the reaction Rh(hfac)* + O* → Rh(CF3C(O)CC(CF3)O)* + OH* on Rh(111), hfac: hexafluoroacetylacetonate; rev-vdW-DF2; transition-state C–H bond length for the bond being broken: 1.58 Å; H–O distance in the transition state, forming bond: 1.13 Å; abs(ν$_{imag}$) at the TS, rigid slab: 970 cm-1; net adsorbate charge at the transition state from Bader analysis: -1.15 e; ZPE correction to E$_a$,fwd: -0.16 eV
InGaZnO$_4$ (IGZO) (#10), indium vacancy, chemically ordered cations, lowest-energy relaxed structure in each charge state; DD-r2SCAN (remark: a doubtful state; not checked against measurements); (0/2−) charge transition level above the VBM: 1.73 eV; dε(0/-2)/dP, referenced to the VBM: -14 meV/GPa; pressure coefficient of the depth of the (0/-2) charge transition level below the conduction band edge: 37 meV/GPa
SiO$_2$ (amorphous, densified), one CH4 molecule, at the bottleneck of one simulation cell, within a ring of 9 Si and 9 O, centered 2.17 Å from the nearest atom of the unperturbed glass, shortest contact H···O 2.05 Å; transition-state theory on r2SCAN+rVV10 (remark: not checked against measurements; the glass is a bond-switching model; uncertain by an order of magnitude or more; a real film may be far more permeable); decadic logarithm of the gas permeability coefficient in mol·m⁻¹·s⁻¹·Pa⁻¹ for that cell at infinite dilution and 25 °C: -62.3; decadic logarithm of the gas permeability coefficient in mol·m⁻¹·s⁻¹·Pa⁻¹ for that cell at infinite dilution and 200 °C: -45.2; decadic logarithm of the gas permeability coefficient in mol·m⁻¹·s⁻¹·Pa⁻¹ for that cell at infinite dilution and 400 °C: -36.4; decadic logarithm of the gas permeability coefficient in mol·m⁻¹·s⁻¹·Pa⁻¹ for that cell at infinite dilution and 900 °C: -27.5
amorphous oxide with a metal composition of In:Ga:Zn = 5:1:3, O atom (neighbours Ga at 1.83 Å (which has 3 O), In at 2.13 Å (5 O), In at 2.31 Å (5 O); 2.75 Å from the defect) at an O vacancy (charge +1; the missing O was bonded to 1 Ga and 2 Zn; nearest metals Ga at 1.8 Å, Zn at 2.0 Å, Zn at 2.2 Å, In at 2.9 Å and Ga at 3.4 Å); LAK on r2SCAN geometries (remark: not checked against measurements; a learned potential made the glass; this form is never the stable one in HSE06); one-third of the trace of the ¹⁷O hyperfine tensor: -31.4 MHz; ¹⁷O hyperfine principal value (smallest in magnitude): -20.9 MHz; intermediate-magnitude ¹⁷O A-tensor principal component: -20.9 MHz; principal ¹⁷O HFCC (largest in magnitude): -52.5 MHz